{"compound": "bare Ru(0001) surface", "system": "surface Ru atom (bonded to 9 Ru, and to C and W of the adsorbate; level with the adsorbate-free surface's top heavy atom; one of 2 alike) beside the adsorbed product of the step W(CO)5* → W(CO)4* + CO* (earlier: W(CO)6 dissociates at its bond to CO), θ = 0.99 nm⁻²", "method": "RPBE ΔSCF on r2SCAN+rVV10 geometries", "remark": "its lab check passed, but had no case like this; the product may have lower forms", "Ru 3d5/2 BE (vs. EF, one-point calibration to experiment) [eV]": 279.83, "Ru 3d5/2 binding energy shift relative to the substrate peak [eV]": -0.16}